DFT results

We ran r²SCAN on TiNb3Re2B4 (Amm2) (species: O2) and found that its exothermicity of the O2 uptake reaction is 8.44 eV per molecule and its O2 mass uptake (step 1) is 1.7 %.